Calculated properties

Q: What does r2SCAN+rVV10 give for the reaction Ti-O + H2 → Ti-H + H-O of one molecule with one Ti-O bond in a-TiO2 (at one 2.22 Å bond picked as typical, with the attacked Ti bonded to 6 O, and the leaving O to 4 Ti at angles of 101°, 109° and 141° to the bond, at the transition state) (remark: a learned potential made the glass; other bonds change too; reducing the cations instead may be far more favourable)?
A: The q_Bader(attacked Ti) is 2.22 e, the net atomic charge of the leaving O from Bader analysis is -1.19 e, the Bader charge on the attacking H atom of the molecule is -0.41 e and the partial charge (Bader) on the transferred H is 0.41 e.

Task: estimate the r2SCAN+rVV10 result for the reaction Ti-O + H2O → Ti-OH + H-O of one molecule with one Ti-O bond in a-SrTiO3 (at one 1.76 Å bond picked for a low transition state, with the attacked Ti bonded to 5 O, and the leaving O to 1 Ti and 2 Sr at angles of 96° and 141° to the bond, at the transition state) (remark: a learned potential made the glass; other bonds change too; the attacked bond doesn't fully break).
Answer: q_Bader(attacked Ti) 2.24 e, net atomic charge of the leaving O from Bader analysis -1.27 e, q_Bader(O of the molecule) -1.39 e and partial charge (Bader) on the transferred H 0.62 e

Task: estimate the r2SCAN+rVV10 result for the reaction Ti-O + H2O → Ti-OH + H-O of one molecule with one Ti-O bond in a-TiSi2O6 (pre-reaction complex at one 1.75 Å bond chosen for a low-energy transition state, attacked Ti bonded to 4 O, leaving O bonded to 2 Ti, Ti–O–Ti angle 99°) (remark: a learned potential made the glass; other bonds change too).
Answer: q_Bader(attacked Ti) 2.28 e, net atomic charge of the leaving O from Bader analysis -1.05 e, q_Bader(O of the molecule) -1.29 e and partial charge (Bader) on the transferred H 0.67 e